Simulation summary

MACE-MPA-0 (machine-learned potential) run on In₅Zn in Pmma finished: VRH shear modulus G = 2.17 GPa, VRH Young's modulus = 6.36 GPa, Hill-averaged Poisson ratio = 0.468, polycrystalline longitudinal elastic wave velocity vl = 2.280 km s⁻¹, speed of sound (shear waves, polycrystal) = 0.560 km s⁻¹, Debye temperature derived from elastic moduli = 64.60 K
SevenNet-l3i5 (machine-learned potential) run on AgPt₇ in R3̄m finished: VRH shear modulus G = 54.06 GPa, VRH Young's modulus = 149.9 GPa, C11 = 323.1 GPa, C12 = 185.8 GPa, C13 = 163.3 GPa, C33 = 311.5 GPa
EAM (force field) run on Ag7Au in C2/m, on the lattice of Ag7Cu finished: VRH shear modulus G = 38.60 GPa, VRH Young's modulus = 104.6 GPa, Hill-averaged Poisson ratio = 0.355, polycrystalline longitudinal elastic wave velocity vl = 3.797 km s⁻¹, speed of sound (shear waves, polycrystal) = 1.799 km s⁻¹, Debye temperature derived from elastic moduli = 236.4 K
SevenNet-l3i5 (machine-learned potential) run on CGa₂GeHf₄ in P3̄m1 finished: VRH shear modulus G = 38.44 GPa, VRH Young's modulus = 104.1 GPa, C11 = 159.1 GPa, C12 = 94.83 GPa, C13 = 101.0 GPa, C33 = 155.1 GPa
PET-OMAD-S (machine-learned potential) run on ordered In₀.₂₅Ga₀.₇₅N in R3m, on the lattice of InAl3N4 finished: VRH shear modulus G = 79.87 GPa, VRH Young's modulus = 212.7 GPa, C11 = 336.0 GPa, C12 = 149.5 GPa, C13 = 129.8 GPa, C33 = 404.9 GPa
PET-OMAD-S (machine-learned potential) run on AsCuK₄LiP in Cm finished: VRH shear modulus G = 12.03 GPa, VRH Young's modulus = 29.91 GPa, Hill-averaged Poisson ratio = 0.243, polycrystalline longitudinal elastic wave velocity vl = 3.740 km s⁻¹, speed of sound (shear waves, polycrystal) = 2.180 km s⁻¹, Debye temperature derived from elastic moduli = 239.2 K
PET-OMat-S (machine-learned potential) run on CuPt₅Si in P4/mmm, on the lattice of Pt5AgSi finished: VRH shear modulus G = 53.41 GPa, VRH Young's modulus = 144.7 GPa, C11 = 222.9 GPa, C12 = 154.6 GPa, C13 = 133.0 GPa, C33 = 208.1 GPa
PET-MAD-S 1.6 (machine-learned potential) run on BeHg₅S₄Te₂ in P3m1 finished: VRH shear modulus G = 15.28 GPa, VRH Young's modulus = 41.66 GPa, C11 = 68.01 GPa, C12 = 41.13 GPa, C13 = 35.87 GPa, C33 = 100.5 GPa
SevenNet-0 (machine-learned potential) run on FeGa in Pm3̄m finished: VRH shear modulus G = 37.96 GPa, VRH Young's modulus = 102.4 GPa, highest zone-center phonon frequency of the computed cell = 218.1 cm^-1, Hill-averaged Poisson ratio = 0.349
SevenNet-l3i5 (machine-learned potential) run on ordered Hf₀.₅Zr₀.₅S in Pmma finished: VRH shear modulus G = 78.13 GPa, VRH Young's modulus = 198.0 GPa, Hill-averaged Poisson ratio = 0.267, polycrystalline longitudinal elastic wave velocity vl = 5.581 km s⁻¹, speed of sound (shear waves, polycrystal) = 3.145 km s⁻¹, Debye temperature derived from elastic moduli = 400.9 K
PET-MAD-S 1.6 (machine-learned potential) run on Li₂MgS₂Se₂Si in Pm, Pm order with 58% unlike pairs finished: VRH shear modulus G = 19.57 GPa, VRH Young's modulus = 50.82 GPa, highest zone-center phonon frequency of the computed cell = 505.7 cm^-1, ΔE vs. C2 order = 2.944 meV/atom, Hill-averaged Poisson ratio = 0.298, polycrystalline longitudinal elastic wave velocity vl = 4.955 km s⁻¹
PET-OMat-S+D3(BJ) (machine-learned potential) run on BaFeO₆Se in P312, on the lattice of BaFeTeO6 finished: VRH shear modulus G = 33.55 GPa, VRH Young's modulus = 86.48 GPa, C11 = 141.8 GPa, C12 = 68.44 GPa, C13 = 27.60 GPa, C33 = 103.4 GPa
PET-OMat-S (machine-learned potential) run on AlNiPdTi in P6̄m2 finished: VRH shear modulus G = 50.08 GPa, VRH Young's modulus = 135.0 GPa, C11 = 231.5 GPa, C12 = 114.2 GPa, C13 = 97.48 GPa, C33 = 253.6 GPa
MACE-MPA-0 (machine-learned potential) run on Hf2IrGe2 in P4/mbm finished: VRH shear modulus G = 77.73 GPa, VRH Young's modulus = 202.0 GPa, C11 = 256.1 GPa, C12 = 136.2 GPa, C13 = 131.2 GPa, C33 = 211.1 GPa
PET-OMat-S (machine-learned potential) run on Mo₂Ni₃Ru₃ in P6̄m2 finished: VRH shear modulus G = 107.8 GPa, VRH Young's modulus = 283.1 GPa, C11 = 388.6 GPa, C12 = 184.8 GPa, C13 = 171.7 GPa, C33 = 440.1 GPa
SevenNet-0 (machine-learned potential) run on Co₂NZr₈ in C2/m finished: VRH shear modulus G = 22.86 GPa, VRH Young's modulus = 64.02 GPa, Hill-averaged Poisson ratio = 0.400, polycrystalline longitudinal elastic wave velocity vl = 4.477 km s⁻¹, speed of sound (shear waves, polycrystal) = 1.825 km s⁻¹, Debye temperature derived from elastic moduli = 230.7 K